Simulation summary

B5P3AsSb in R3m
functional: HSE06 hybrid DFT
remark: doubtful: it includes the strain energy of another functional's geometry
formation enthalpy: -0.2 eV atom⁻¹

Cd$_{4}$Hg$_{2}$STe$_{5}$ in P3m1, (0001)-plane biaxial strain: -1%
functional: PET-OMAD-S (machine-learned potential)
remark: without LO-TO splitting
maximum zone-center phonon frequency (no LO-TO splitting): 262 cm^-1

NaSr$_{2}$LaSe$_{4}$ in P2/m, (001)-plane biaxial strain: -0.5%
functional: MS1
atomic volume: 30 Å^3/atom

SrCu2SiTe4 in I222
functional: DFT (PBEsol)
remark: doubtful: it relaxed to a cell whose proportions differ from the given one's by over 8%
formation enthalpy: -0.4 eV atom⁻¹

ordered SrSn$_{0.5}$Si$_{0.5}$O$_{3}$ in P2$_{1}$
functional: r2SCAN meta-GGA
average distance between Sn and its 4 nearest neighbours: 1.987 Å

2H-SiC in P63mc, -3% uniaxial strain along [0001]
functional: HSE06 hybrid DFT
computed E$_{g}$: 3.3 eV
experiment: unstrained SiC (2H, P63mc): band gap = 3.2 eV

Ca$_{2}$PbWO$_{6}$ in C2/m
functional: r2SCAN meta-GGA
CBM effective mass: 0.50 m₀

TiAs$_{2}$O$_{6}$ClF in P3
functional: G0W0+BSE
exciton binding energy (lowest direct state): 1.426 eV
first bright exciton energy E$_{X}$: 5.261 eV
refractive index at λ = 589 nm from the Bethe–Salpeter equation: 1.785

La$_{2}$Au in Immm
functional: r2SCAN meta-GGA
electronic DOS in a window of about ±0.4 eV centered on the Fermi energy: 1.339 states/eV per atom
isotropically averaged Drude plasma energy: 3.936 eV
direction-averaged ρλ: 12.49 10⁻¹⁶ Ω m²

MgTiAuPd in F$\bar{4}$3m
functional: PET-MAD-S 1.6 (machine-learned potential)
isotropic aggregate V$_{P}$: 3.955 km s⁻¹
S-wave velocity of the polycrystalline material: 1.887 km s⁻¹
Θ$_{D}$ (elastic): 248.5 K

YIr$_{2}$Zn in R3m
functional: PET-OMat-S (machine-learned potential)
formation enthalpy: -0.5 eV atom⁻¹

Ga$_{3}$NPAs in Cm
functional: r2SCAN meta-GGA
atomic volume: 18 Å^3/atom